DFT results

When ordered Hg₀.₈Zn₀.₂Se₀.₂Te₀.₈ (space group No. 119) is calculated with PET-OMAD-S (machine-learned potential), the elastic constant C44 is 19.78 GPa, the Poisson's ratio (Hill average) is 0.359, the longitudinal speed of sound in a polycrystal is 2.860 km/s, the transverse speed of sound in a polycrystal is 1.341 km/s and the elastic Debye temperature is 141.4 K.

We ran EAM (force field) on W₂NiAl₃ (space group No. 166) (remark: doubtful: it relaxed to a cell whose proportions differ from the given one's by over 8%) and found that its elastic constant C44 is 59.28 GPa, its Poisson's ratio (Hill average) is 0.348, its longitudinal speed of sound in a polycrystal is 5.274 km/s, its transverse speed of sound in a polycrystal is 2.543 km/s and its elastic Debye temperature is 343.0 K.

When CaMgHg₂Al₂ (space group No. 164) is calculated with SevenNet-0 (machine-learned potential), the elastic constant C44 is 15.43 GPa, the Poisson's ratio (Hill average) is 0.344, the longitudinal speed of sound in a polycrystal is 3.254 km/s, the transverse speed of sound in a polycrystal is 1.586 km/s and the elastic Debye temperature is 188.4 K.

We ran MACE-MPA-0 (machine-learned potential) on MgHg5S3Te3 (space group P3m1) and found that its elastic constant C44 is 12.16 GPa, its Poisson's ratio (Hill average) is 0.342, its longitudinal speed of sound in a polycrystal is 2.964 km/s, its transverse speed of sound in a polycrystal is 1.453 km/s and its elastic Debye temperature is 153.5 K.

When VCu (space group No. 123) is calculated with PET-OMat-S (machine-learned potential), the elastic constant C44 is 99.00 GPa, the Poisson's ratio (Hill average) is 0.371, the longitudinal speed of sound in a polycrystal is 5.405 km/s, the transverse speed of sound in a polycrystal is 2.449 km/s and the elastic Debye temperature is 353.1 K.

We ran MACE-MPA-0 (machine-learned potential) on ordered Ga₀.₃₇₅Al₀.₆₂₅Sb₀.₈₇₅As₀.₁₂₅ (space group No. 160) and found that its elastic constant C44 is 22.55 GPa, its Poisson's ratio (Hill average) is 0.290, its Vickers hardness (empirical estimate) is 3.914 GPa, its longitudinal speed of sound in a polycrystal is 4.387 km/s, its transverse speed of sound in a polycrystal is 2.386 km/s and its elastic Debye temperature is 258.0 K.

When CdSc₂O₄ (space group No. 111) is calculated with MACE-MPA-0 (machine-learned potential), the elastic constant C44 is 29.85 GPa and the Poisson's ratio (Hill average) is 0.346.

When Mg₂Y₃Ga (space group No. 164) is calculated with SevenNet-l3i5 (machine-learned potential), the elastic constant C44 is 14.83 GPa, the Poisson's ratio (Hill average) is 0.335, the longitudinal speed of sound in a polycrystal is 4.143 km/s, the transverse speed of sound in a polycrystal is 2.063 km/s and the elastic Debye temperature is 234.2 K.

We ran SevenNet-l3i5 (machine-learned potential) on ScGaF₆ (space group No. 148) and found that its elastic constant C44 is 41.24 GPa, its Poisson's ratio (Hill average) is 0.015, its longitudinal speed of sound in a polycrystal is 4.433 km/s, its transverse speed of sound in a polycrystal is 3.111 km/s and its elastic Debye temperature is 412.9 K.

When KZnCoH₆ (space group No. 149) is calculated with SevenNet-0+D3(BJ) (machine-learned potential) (remark: doubtful), the elastic constant C44 is 13.44 GPa, the Poisson's ratio (Hill average) is 0.292, the longitudinal speed of sound in a polycrystal is 4.613 km/s, the transverse speed of sound in a polycrystal is 2.502 km/s and the elastic Debye temperature is 387.9 K.

When Cs₂AlH₅ (space group No. 123) is calculated with SevenNet-l3i5 (machine-learned potential), the elastic constant C44 is 14.35 GPa, the Poisson's ratio (Hill average) is 0.203, the longitudinal speed of sound in a polycrystal is 3.316 km/s, the transverse speed of sound in a polycrystal is 2.025 km/s and the elastic Debye temperature is 243.9 K.

We ran MACE-MPA-0 (machine-learned potential) on Ni₅Al₄Ge (space group No. 123) and found that its elastic constant C44 is 80.70 GPa, its Poisson's ratio (Hill average) is 0.356, its longitudinal speed of sound in a polycrystal is 5.949 km/s, its transverse speed of sound in a polycrystal is 2.816 km/s and its elastic Debye temperature is 410.7 K.